Computed values

Formula  Case  Method  Remark  q<sub>Bader</sub>(attacked Ge) [e]  Bader charge of the leaving germanium [e]
amorphous GeSe  reaction Ge-Ge + CH3OH → Ge-OCH3 + H-Ge of one molecule with one Ge-Ge bond, at one 2.52 Å bond picked for a low transition state and for a low product, with the attacked Ge bonded to 3 Se and 1 Ge, and the leaving Ge to 2 Se and 2 Ge at angles of 96°, 102° and 140° to the bond, before the molecule comes  r2SCAN+rVV10  a learned potential made the glass  0.78  0.51